Simulation summary

Mo(110) slab with a p(2×1) array of O adatoms in threefold-coordinated hollows (½ monolayer), C atom (in C2H6Al; bonded to 3 H and Al; one of 2 alike) of reacted AlMe3 (split into C2H6Al (on O) and CH3 (on Mo)), adsorbed at an areal density of 0.89/nm² / r2SCAN ΔSCF on r2SCAN+rVV10 geometries (remark: not checked against measurements; other products may be lower) / C 1s core-electron binding energy shift (ΔCEBE) relative to C attached to 3 H and Al in an isolated Al(CH3)3 molecule, once the adsorbate-free surface's work function is added: -1.11 eV / initial-state part of the C 1s shift (relative to C bonded to 3 H and Al in gaseous AlMe3, after adding the adsorbate-free surface's work function): 0.55 eV / final-state (screening) part of the C 1s shift (relative to C bonded to 3 H and Al in gaseous AlMe3, after adding the adsorbate-free surface's work function): -1.66 eV
adsorbate-free Ru (0001) facet, C atom (in CH3; bonded to 3 H, and to 3 Ru of the surface) of reacted SiMe3(NHSiMe3) (split into C5H16NSi2 (on Ru) and CH3 (on Ru)), adsorbed at an areal density of 0.99/nm² / PBEsol ΔSCF on r2SCAN+rVV10 geometries (remark: not checked against measurements; other products may be lower) / core-level C 1s binding-energy shift (relative to C bonded to 3 H and Si in gaseous SiMe3(NHSiMe3), after adding the adsorbate-free surface's work function): 0.13 eV
α-cristobalite SiO2(101) with 4.9 single silanols per nm², C atom (in C8H19MoN2; bonded to N and 3 C; one of 2 alike) of the adsorbed product of the step O-Mo(NtBu)2(NMe2)* → O-MoH(NtBu)2* + MeN=CH2 (earlier: Mo(NtBu)2(NMe2)2 binds at O-H and loses NMe2 as HNMe2), coverage 0.61 per nm² / PBEsol ΔSCF on r2SCAN+rVV10 geometries (remark: not checked against measurements; the product may have lower forms) / core-level C 1s binding-energy shift (relative to C bonded to N and 3 C in gaseous Mo(NtBu)2(NMe2)2): 0.15 eV
alpha-Al2O3 [R-3c], C on Al's site next to a vacancy of O, charge +3, atom: C with 3 O at 1.29 to 1.30 Å, part of the defect / PBEsol ΔSCF on r2SCAN geometries (remark: such values missed their lab check; less sure, as charge may have moved towards the hole) / C 1s core-level shift with respect to C_Al in the +1 charge state: 0.67 eV
clean monoclinic HfO2(-111) surface, C atom (bonded to 2 H and C, and to Hf of the surface; one of 2 alike) of intact adsorbed C2H4, adsorbed at an areal density of 0.76/nm² / r2SCAN ΔSCF on r2SCAN+rVV10 geometries (remark: not checked against measurements) / C 1s binding energy shift relative to C bonded to 2 H and C in gas-phase C2H4: -0.72 eV / initial-state C 1s binding energy shift with respect to C bound to 2 H and another C in gaseous C2H4: 0.88 eV / C 1s final-state shift vs. C with 2 H and one C as nearest neighbors in C2H4 vapor: -1.60 eV
bare (0001) β-Si3N4, C atom (in C2H5; bonded to 3 H and C) of reacted ZnEt2 (split into C2H5Zn (on N and Si) and C2H5 (on Si)), adsorbed at an areal density of 0.67/nm² / r2SCAN ΔSCF on r2SCAN+rVV10 geometries (remark: not checked against measurements; the surface is metastable, as it has a lower form; other products may be lower) / core-level C 1s binding-energy shift (relative to C bonded to 3 H and C in gaseous ZnEt2): -0.59 eV / initial-state part of the C 1s shift (relative to C bonded to 3 H and C in gaseous ZnEt2): 0.55 eV / final-state (screening) part of the C 1s shift (relative to C bonded to 3 H and C in gaseous ZnEt2): -1.14 eV
4H-SiC, C-site vacancy adjacent to a C-site vacancy, 4H polytype, charge -2, on the C site with 4 Si at 1.89 Å, atom: C with 4 Si at 1.85 to 2.25 Å, 3.0 Å from the defect / PBEsol ΔSCF on r2SCAN geometries (remark: such values missed their lab check) / C 1s core-level shift relative to the same site in the perfect crystal: -1.17 eV / C 1s core-level binding energy shift relative to the average over C sites in the perfect crystal: -1.20 eV
nitrided 4H-SiC/SiO2 stack with (0001) and (000-1) interfaces, C atom (bonded to 1 C at 1.69 Å and 3 Si at 1.91 to 1.96 Å; bonded to the added C; 6.3 Å into the 4H-SiC from the interface at the Si face (0001) of 4H-SiC) at C on Si's site (charge 0; 5.8 Å into the 4H-SiC from the interface at the Si face (0001) of 4H-SiC) in a stack / r2SCAN ΔSCF on HSE06 geometries (remark: atoms' shifts narrowly missed their lab check; one small model of the interface) / C 1s core-level shift relative to the same atom in the defect-free structure: 0.61 eV
bare NiAl(110), C atom (bonded to 2 H and 2 C) of intact adsorbed CpH, coverage 1.08 per nm² / PBEsol ΔSCF on r2SCAN+rVV10 geometries (remark: not checked against measurements) / core-level C 1s binding-energy shift (relative to C bonded to 2 H and 2 C in gaseous CpH, after adding the adsorbate-free surface's work function): -1.27 eV
adsorbate-free Ir (111) facet, C atom (bonded to 2 H and C, and to Ir of the surface) of intact adsorbed AlEt3, adsorbed at an areal density of 0.98/nm² / RPBE ΔSCF on r2SCAN+rVV10 geometries (remark: not checked against measurements; partly dissociated, with a bond stretched by over 18%) / core-level C 1s binding-energy shift (relative to C bonded to 2 H, C and Al in gaseous AlEt3, after adding the adsorbate-free surface's work function): -0.01 eV
pristine TiN (100) facet, C atom (bonded to 2 H and 2 C; one of 2 alike) of intact adsorbed BuOH, adsorbed at an areal density of 0.86/nm² / PBEsol ΔSCF on r2SCAN+rVV10 geometries (remark: not checked against measurements; the hole is probably overscreened in this small cell) / core-level C 1s binding-energy shift (relative to C bonded to 2 H and 2 C in gaseous BuOH, 1.52 and 1.52 Å from its heavy neighbours, after adding the adsorbate-free surface's work function): -1.21 eV
β-Ga2O3, C incorporated on the O sublattice adjacent to C incorporated on the O sublattice, charge -2, on the O site with 3 Ga at 1.84 to 1.94 Å, atom: C with 1 C at 1.58 Å and 3 Ga at 1.91 to 1.96 Å, part of the defect / HSE06 ΔSCF on r2SCAN geometries (remark: such values missed their lab check) / C 1s BE shift referenced to the C_i defect with charge +4: -11.06 eV
Si(100)-p(2×2) (clean, buckled dimers), C atom (bonded to H and 2 C, and to Si of the surface; one of 2 alike) of intact adsorbed benzotriazole, adsorbed at an areal density of 0.85/nm² / HSE06 ΔSCF on r2SCAN+rVV10 geometries (remark: not checked against measurements) / core-level C 1s binding-energy shift (relative to C bonded to H and 2 C in gaseous benzotriazole, 1.38 and 1.41 Å from its heavy neighbours): -0.59 eV
cubic diamond (C), substitutional Sb dopant, charge +1, atom: C with 4 C at 1.51 to 1.57 Å, 2.6 Å from the defect / r2SCAN ΔSCF (remark: such values missed their lab check) / ΔBE(C 1s) vs. defect-free bulk: 1.02 eV / C 1s BE shift due to initial-state effects, relative to the perfect lattice: 1.05 eV / final-state contribution to the C 1s core-level shift relative to the perfect crystal: -0.03 eV
Si0.5Ge0.5(100)-(2×1) slab whose dimer atoms each carry one H, C atom (in C2H5; bonded to 2 H and C, and to Si of the surface) of reacted C2H4 (turned into C2H5 (with H from the slab, on Si)), adsorbed at an areal density of 0.82/nm² / r2SCAN ΔSCF on r2SCAN+rVV10 geometries (remark: not checked against measurements; one random arrangement of the alloy; other products may be lower) / C 1s binding energy shift relative to C bonded to 2 H and C in gas-phase C2H4: -2.06 eV / initial-state C 1s binding energy shift with respect to C bound to 2 H and another C in gaseous C2H4: 0.30 eV / C 1s final-state shift vs. C with 2 H and one C as nearest neighbors in C2H4 vapor: -2.36 eV
amorphous InGaZnO4 bearing 6.9 OH groups per square nanometer, C atom (in C4H10Al; bonded to 3 H and C; C-C 1.54 Å) of reacted AlEt3 (split into C4H10Al (on O) and C2H5 (on Ga)), adsorbed at an areal density of 0.86/nm² / HSE06 ΔSCF on r2SCAN+rVV10 geometries (remark: not checked against measurements; one small patch, and a learned potential made the glass; the surface is metastable, as it has a lower form; other products may be lower) / C 1s BE shift from gas-phase Et3Al (reference atom: C bonded to 3 H and C): -0.39 eV
bare Pnma-NiSi(010) (shortest cell edge along b), C atom (bonded to O and Co, and to Ni of the surface) of intact adsorbed Co(CO)3(NO), adsorbed at an areal density of 0.89/nm² / RPBE ΔSCF on r2SCAN+rVV10 geometries (remark: not checked against measurements; the thin slab distorts; the surface is metastable, as it has a lower form; partly dissociated, with a bond stretched by over 18%; a bond of the surface opens) / ΔBE(C 1s) vs. C bonded to O and Co in Co(CO)3(NO)(g), bare-surface work function added: -3.17 eV
bare C54-TiSi2(001), C atom (bonded to H and 2 C; one of 5 alike) of intact adsorbed aniline, coverage 0.64 per nm² / PBEsol ΔSCF on r2SCAN+rVV10 geometries (remark: not checked against measurements; the thin slab distorts; the surface is metastable, as it has a lower form; a bond of the surface opens) / ΔBE(C 1s) vs. C bonded to H and 2 C in C6H5NH2(g) (heavy-neighbor distances 1.39 and 1.40 Å, adsorbate-free surface work function added): -1.36 eV
adsorbate-free Rh (111) facet, C atom (bonded to H, O and 2 C) of intact adsorbed iPrOH, adsorbed at an areal density of 1.01/nm² / RPBE ΔSCF on r2SCAN+rVV10 geometries (remark: not checked against measurements) / core-level C 1s binding-energy shift (relative to C bonded to H, O and 2 C in gaseous iPrOH, after adding the adsorbate-free surface's work function): -1.08 eV
clean (101)-oriented anatase-type TiO2 surface, C atom (bonded to H and 2 O) of intact adsorbed HCOOH, adsorbed at an areal density of 0.86/nm² / HSE06 ΔSCF on r2SCAN+rVV10 geometries (remark: not checked against measurements; less sure, as electrons probably drifted into a level that the hole pulls down) / C 1s XPS chemical shift with respect to C bound to H and 2 O in gas-phase HCOOH: -0.61 eV